Simulation summary

formula  space group  system  theory  remark  result
Ga6Pd4Ca  P-6m2  Pt-on-Pd substitution (9-fold site), 1 of 12 replaced  r2SCAN  -  lattice parameter along the a axis 7.351 Å; unit cell dimension c 3.997 Å; ⟨dNN⟩ (dopant site, 9-fold coordination) 2.619 Å; relative change in mean atomic volume 0.069 %
Si7GeSn6  Imm2  neutral Sn vacancy (site 5 of 6), 28-atom cell, from the pure elements  r2SCAN  doubtful: a reported test of magnetic order or of stability may not show what is said of it  energy of formation 1.67 eV
Cd3HgZn2Te6  P3m1  neutral Cd vacancy (site 3 of 3), 36-atom cell, from the pure elements  PET-OMat-S (machine-learned potential)  -  energy of formation 1.96 eV
Pd5Se4  P21/c  -  PBEsol  -  bulk modulus 122 GPa